Simulation summary

With r2SCAN+rVV10, we obtain for Y10Ta4O25 (Pm, #6) a magnetic moment of 0.00 μ_B/atom.
Calculations on rubidium calcium niobate (P4/mmm, #123) with r2SCAN meta-GGA yield a magnetic moment of 0.00 μ_B/atom.
Calculations on CaLa4Si3O13 (P63) with r2SCAN meta-GGA yield a magnetic moment of 0.00 μ_B/atom.
Calculations on sigma-Nb2Pt with r2SCAN meta-GGA yield a magnetic moment of 0.00 μ_B/atom.
With r2SCAN+rVV10, we obtain for HfO2 (Pbcn) a magnetic moment of 0.00 μ_B/atom.
With r2SCAN meta-GGA, we obtain for LuBiS3 (R3c, #161) a magnetic moment of 0.00 μ_B/atom.
Calculations on α-molybdenum disilicide (I4/mmm, #139) with r2SCAN meta-GGA yield a magnetic moment of 0.00 μ_B/atom.
With r2SCAN meta-GGA, we obtain for Sc5Mo2C7 (Imm2) a magnetic moment of 0.00 μ_B/atom.
Calculations on Pd2HfIn (Fm-3m, #225) with r2SCAN meta-GGA yield a magnetic moment of 0.00 μ_B/atom.
Calculations on Pr2Tb3Ga4 (Pnma, #62) with r2SCAN+rVV10 (remark: 4f moments left out) yield a magnetic moment of 0.00 μ_B/atom.
Calculations on auric sulfide (Fdd2, #43) with r2SCAN+rVV10 yield a magnetic moment of 0.00 μ_B/atom.
With r2SCAN+U, we obtain for Mn3Cr(PO4)4 (P1, #1) a magnetic moment of 0.04 μ_B/atom.
With r2SCAN meta-GGA, we obtain for RbLiTiF6 (P312, #149) a magnetic moment of 0.00 μ_B/atom.
With r2SCAN+rVV10, we obtain for γ-Ge3N4 (Fd-3m) a magnetic moment of 0.00 μ_B/atom.
Calculations on MgAg5Zn4 (P4/mmm) with r2SCAN meta-GGA yield a magnetic moment of 0.00 μ_B/atom.
Calculations on Cu2ZnSiSeS3 (Pc, #7) with r2SCAN meta-GGA yield a magnetic moment of 0.00 μ_B/atom.